Simulation summary

H2 adsorbed on N/Ti-terminated TiN(100) was studied in rev-vdW-DF2, where its r(H–H) within the adsorbate equals 0.76 Å.
Within rev-vdW-DF2, H2 on Al/Sc-terminated Al3Sc(111) with 13.8 preadsorbed Al atoms/nm² (in-plane cell area 1.16 nm²) is found to have a r(H–H) within the adsorbate of 0.75 Å.
H2 adsorbed on Si-terminated tetragonal MoSi2(112) precovered with 16.9 Si per nm² (1.24 nm² cell) was studied in rev-vdW-DF2 (remark: the surface itself rearranges; the layer rearranges into a lower form than its reference; the layer has a lower arrangement that the search missed), where its r(H–H) within the adsorbate equals 0.75 Å.
Within rev-vdW-DF2, H2 on Al/Ni-terminated NiAl(110) is found to have a r(H–H) within the adsorbate of 0.75 Å.
Within rev-vdW-DF2, H2(ad) on a Rh(111) slab preloaded with 2.5 C5H4Et groups per nm² (in-plane cell area 1.57 nm²) (remark: an adsorbed state may be short-lived; it may split as it lands) is found to have a r(H–H) within the adsorbate of 0.75 Å.
Within rev-vdW-DF2, H2 adsorbed on Ir(111) precovered with 9.7 O per nm² (1.03 nm² cell) (remark: the search may have missed a lower arrangement of the layer) is found to have a r(H–H) within the adsorbate of 0.75 Å.